solid Os(tfac)2(CO)2, molecular crystal, space group P-1, 2 formula units per primitive cell, hypothetical packing copied from the Ru analogue, an ordered model of a disordered crystal by rev-vdW-DF2 (remark: this method missed its lab check on differences between like compounds; this functional's sublimation energies depend on the pseudopotentials) → enthalpy of sublimation at 298 K 101.3 kJ mol⁻¹
solid Ir(C5Me5)(cod), molecular crystal, space group P21/c, 4 formula units per primitive cell, hypothetical packing copied from the Co analogue by rev-vdW-DF2 (remark: this method missed its lab check on differences between like compounds; this functional's sublimation energies depend on the pseudopotentials) → enthalpy of sublimation at 298 K 107.5 kJ mol⁻¹
solid Hf(C6H10NO)2(NEt2)2 (C6H10NO has SMILES CN=C(C)C=C(C)[O-]), molecular crystal, space group C2/c, 2 formula units per primitive cell, hypothetical packing copied from the Zr analogue by r²SCAN-D4//rev-vdW-DF2 (remark: the same calculation in rev-vdW-DF2 missed its lab check on differences between like compounds) → enthalpy of sublimation at 298 K 116.9 kJ mol⁻¹
solid Pt(C10H5F7NO)2 (C10H5F7NO has SMILES [O-]C(=Cc1ccccn1)C(F)(F)C(F)(F)C(F)(F)F), molecular crystal, space group P21/c, 2 formula units per primitive cell, hypothetical packing copied from the Pd analogue by r²SCAN+rVV10//rev-vdW-DF2 (remark: the same calculation in rev-vdW-DF2 missed its lab check on differences between like compounds) → enthalpy of sublimation at 298 K 181.5 kJ mol⁻¹
solid C9H27Ge3P (SMILES [CH3][Ge]([CH3])([CH3])[P]([Ge]([CH3])([CH3])[CH3])[Ge]([CH3])([CH3])[CH3]), molecular crystal, space group P21/c, 4 formula units per primitive cell, hypothetical packing copied from the Si analogue by PBE0-D4//rev-vdW-DF2 (remark: the same calculation in rev-vdW-DF2 missed its lab check on differences between like compounds) → enthalpy of sublimation at 298 K 81.6 kJ mol⁻¹
solid Pd(C8H8F6NO2)2 (C8H8F6NO2 has SMILES COCCN=C(C=C([O-])C(F)(F)F)C(F)(F)F), molecular crystal, space group P-1, 2 formula units per primitive cell, an ordered model of a disordered crystal by PBE0-D4//rev-vdW-DF2 (remark: the same calculation in rev-vdW-DF2 missed its lab check on differences between like compounds) → enthalpy of sublimation at 298 K 112.3 kJ mol⁻¹